Simulation summary

| crystal | space group | case | functional | remark | energy of substitution [eV] |
|---|---|---|---|---|---|
| tetragonal Al$_4$Ni$_3$Pt | I4/mmm | In substitutional on Al, 1 of 16 replaced | r²SCAN | - | 1.54 |
| trigonal GeBi$_4$STe$_6$ | P-3m1 | Sn substitutional on Bi (next to 6 Te), 1 of 12 replaced | HSE | doubtful: it includes the strain energy of another functional's geometry | 0.35 |
| 4Hb-tantalum disulphide | - | Te substitutional on S (site 1 of 2), 1 of 24 replaced | PET-OMat-S (machine-learned potential) | doubtful: it includes the strain energy of another functional's geometry | 1.13 |
| tetragonal Rh$_5$ScMg$_4$ | P4/mmm | Ca substitutional on Mg (next to 5 Mg, 8 Rh and 1 Sc), 1 of 16 replaced | vdW-DF3-opt1 | doubtful: it includes the strain energy of another functional's geometry | 0.60 |